DFT results

[mBEEF] rubidium tin chloride RbSn2Cl5 (space group I4/mcm), gallium incorporated on the tin sublattice (Ga_Sn), 12.5% Ga-doped: total spin moment m_s of the cell = 1.001 μ_B, maximum site-projected spin moment = 0.421 μ_B
[r2SCAN+D3(BJ)] MgZnHfO4 (space group Imma), neutral Zn-on-Hf antisite, 28-atom cell: total spin moment m_s of the cell = 2 μ_B, maximum site-projected spin moment = 0.273 μ_B
[PBEsol] ilmenite-type ZnSiO3, arsenic incorporated on the silicon sublattice (As_Si), substitution level 1/8: total spin moment m_s of the cell = 0.924 μ_B, maximum site-projected spin moment = 0.224 μ_B
[r2SCAN+D3(BJ)] In3Ga4P4As3 (space group R3m), neutral Ga vacancy (next to 4 As), 42-atom cell (remark: doubtful: the moment doesn't fit the electron count, so bands are partly filled on this k-mesh): total spin moment m_s of the cell = 0.556 μ_B, maximum site-projected spin moment = 0.052 μ_B